- Hg1 Y1 (Pm-3m): DFT-LDA density of states within about 0.2 eV of the Fermi level 1.224 states/eV per atom, mean Fermi velocity 3.087 10⁵ m/s
- ordered Zr0.5Ti0.5GeSi (F222), +1.5% biaxial (001) strain at constant perpendicular cell length: DFT (PBE) density of states within about 0.2 eV of the Fermi level 0.363 states/eV per atom, energy relative to the unstrained cell 6.071 meV/atom, mean in-plane stress, positive in tension 3.964 GPa
- Nb, +1.5% biaxial (001) strain at constant perpendicular cell length: DFT (PBE) density of states within about 0.2 eV of the Fermi level 1.591 states/eV per atom, mean Fermi velocity 5.321 10⁵ m/s, energy relative to the unstrained cell 9.178 meV/atom, mean in-plane stress, positive in tension 5.216 GPa
- Al5 Cu1 W2 (P4/mmm): DFT (PBEsol) density of states within about 0.2 eV of the Fermi level 0.119 states/eV per atom
- beta-NbRu: DFT (r2SCAN) density of states within about 0.2 eV of the Fermi level 1.497 states/eV per atom, mean Fermi velocity 3.241 10⁵ m/s
- Co1 Si1 W2 (F-43m): RPBE density of states within about 0.2 eV of the Fermi level 0.501 states/eV per atom, mean Fermi velocity 3.673 10⁵ m/s, spin polarisation near the Fermi level 63.20 %, largest spin moment on one atom 0.889 μB
- ordered SnS0.5SeTe0.5 (P3m1): PBE+D3(BJ) density of states within about 0.2 eV of the Fermi level 0.469 states/eV per atom
- Cu1 Pt7 (Fm-3m): DFT (PBE) density of states within about 0.2 eV of the Fermi level 1.266 states/eV per atom
- NaMnAs (P4/nmm), on the lattice of NaMnP: AM05 density of states within about 0.2 eV of the Fermi level 0.540 states/eV per atom, spin polarisation near the Fermi level 17.18 %, largest spin moment on one atom 1.676 μB; vs experiment: unstrained NaMnAs (PbFCl type, P4/nmm): ordered moment = 4.01 μB (for Mn, extrapolated to 0 K)
- fcc Mg: DFT (PBEsol) density of states within about 0.2 eV of the Fermi level 0.464 states/eV per atom, shear modulus (Hill average) 15.85 GPa, Young's modulus (Hill average) 41.62 GPa, energy relative to the R-3m structure 13.27 meV/atom, Poisson's ratio (Hill average) 0.313, longitudinal speed of sound in a polycrystal 5.717 km/s; vs experiment: Mg (P63/mmc): shear modulus = 17 GPa (approximate engineering value), Young's modulus = 44 GPa (tensile), longitudinal speed of sound = 5.77 km/s (drawn, annealed); Mg (hcp, P63/mmc): Poisson's ratio = 0.29 (polycrystal)
- Cu1 Ni1 Se1 Te1 (R3m), at 12 GPa: AM05 density of states within about 0.2 eV of the Fermi level 0.570 states/eV per atom, mean Fermi velocity 5.866 10⁵ m/s
- C3 N1 Zr4 (Pm-3m): DFT-LDA density of states within about 0.2 eV of the Fermi level 0.199 states/eV per atom
- L12 MnPt3 (Pm-3m), at 6 GPa: DFT (PBEsol) density of states within about 0.2 eV of the Fermi level 0.801 states/eV per atom, mean Fermi velocity 4.114 10⁵ m/s, spin polarisation near the Fermi level 31.31 %, largest spin moment on one atom 3.645 μB, Drude plasma energy (mean over directions) 6.258 eV, resistivity times mean free path, ρλ (mean over directions) 7.421 10⁻¹⁶ Ω m²; vs experiment: MnPt3 (Pm-3m) at ambient pressure: ordered moment = 3.72 μB (for Mn, Mn site, incompletely ordered alloy, polarized neutron diffraction)
- C1 Nb1 Sn1 Ti1 (P3m1), at 0.5 GPa: r2SCAN+rVV10 (remark: doubtful) density of states within about 0.2 eV of the Fermi level 0.670 states/eV per atom
- MgGePBi (R3m), at 8 GPa: PBE+D3(BJ) (remark: doubtful) density of states within about 0.2 eV of the Fermi level 0.306 states/eV per atom
- Co2PtNi (Pmmm): r2SCAN+rVV10 density of states within about 0.2 eV of the Fermi level 0.805 states/eV per atom, mean Fermi velocity 3.457 10⁵ m/s, spin polarisation near the Fermi level -65.07 %, largest spin moment on one atom 2.045 μB
- Cu4 Ni3 (I4/mmm), at 16 GPa: DFT-LDA density of states within about 0.2 eV of the Fermi level 0.852 states/eV per atom, spin polarisation near the Fermi level -36.34 %, largest spin moment on one atom 0.338 μB
- HfTi4N5 (R-3m): DFT (PBEsol) density of states within about 0.2 eV of the Fermi level 0.417 states/eV per atom
- Cd1 Cu1 S2 (C2/m): PBE+D3 density of states within about 0.2 eV of the Fermi level 0.347 states/eV per atom, mean Fermi velocity 5.226 10⁵ m/s
- Ca1 Nb2 O6 Ta1 (Amm2): DFT (PBEsol) density of states within about 0.2 eV of the Fermi level 0.285 states/eV per atom
- As1 Ba1 Ge1 Ni2 (C2/m), -1% [010] uniaxial strain: DFT (PBE) density of states within about 0.2 eV of the Fermi level 0.652 states/eV per atom
- B1 C1 Nb1 V1 (R3m), +3% strain along [0001], no Poisson relaxation: r2SCAN+rVV10 density of states within about 0.2 eV of the Fermi level 0.479 states/eV per atom, mean Fermi velocity 3.802 10⁵ m/s, energy relative to the unstrained cell 13.04 meV/atom, uniaxial stress, positive in tension 13.15 GPa
- Ni3 Pd2 Pt1 Si3 (Pm): optB88-vdW density of states within about 0.2 eV of the Fermi level 0.246 states/eV per atom
- ScAg2In (Fm-3m): DFT (PBE) density of states within about 0.2 eV of the Fermi level 0.408 states/eV per atom, mean Fermi velocity 6.063 10⁵ m/s
- Bi2 O3 (R-3c), at the lattice parameters of Cr2O3: r2SCAN+rVV10 density of states within about 0.2 eV of the Fermi level 0.068 states/eV per atom
- As1 Ni1 Se1 (Immm): LAK density of states within about 0.2 eV of the Fermi level 0.345 states/eV per atom
- Heusler MnFe2Al: AM05 (remark: doubtful) density of states within about 0.2 eV of the Fermi level 0.546 states/eV per atom, spin polarisation near the Fermi level 84.12 %
- Se (C2/m): DFT (PBE) (remark: doubtful) density of states within about 0.2 eV of the Fermi level 0.186 states/eV per atom
- Sb2 Se2 Te1 (R3m), at the lattice parameters of Ga2Se2Te: DFT-LDA density of states within about 0.2 eV of the Fermi level 0.224 states/eV per atom
- C3 Mo1 Ta2 (P-3m1): RPBE density of states within about 0.2 eV of the Fermi level 0.422 states/eV per atom
- yuanjiangite (AuSn), +2% [11-20] uniaxial strain: DFT (r2SCAN) density of states within about 0.2 eV of the Fermi level 0.316 states/eV per atom, mean Fermi velocity 11.75 10⁵ m/s, uniaxial stress, positive in tension 0.680 GPa
- Al2PBr (R-3m): DFT (r2SCAN) density of states within about 0.2 eV of the Fermi level 0.404 states/eV per atom